a-Al2O3 with OH coverage of 7.2 nm⁻², surface O atom (bonded to 3 Al, and to Al of the adsorbate; 1.6 Å below the adsorbate-free surface's top heavy atom) beside reacted AlMe3 (split into C2H6Al (on O) and CH3 (on Al)), θ = 0.90 nm⁻² / r²SCAN+rVV10 (remark: one small patch, and a learned potential made the glass; the surface is metastable, as it has a lower form; other products may be lower) / minimum O–Al bond length 1.88 angstrom / longest O-Al bond distance 2.12 angstrom / oxygen–aluminum bond distance to the adsorbate 1.94 angstrom